Computed values

An aluminum atom occupying a silicon lattice site (Al(Si)) in MgSi2B12 [#62] (multiplicity 4, Wyckoff letter c, fractional position 0.08, 0.25, 0.87) was studied in HSE06 hybrid DFT, where its transition level above valence band (+1/0) equals 0.42 eV, its transition level below conduction band (+1/0) equals 2.22 eV, its transition level above valence band (0/-1) equals 1.09 eV and its transition level below conduction band (0/-1) equals 1.54 eV. Within HSE06 hybrid DFT, Co on Zn's site in ZnGa2S4 [P-42m] is found to have a transition level above valence band (+1/0) of 0.05 eV, a transition level below conduction band (+1/0) of 3.12 eV, a transition level above valence band (0/-1) of 2.92 eV and a transition level below conduction band (0/-1) of 0.25 eV.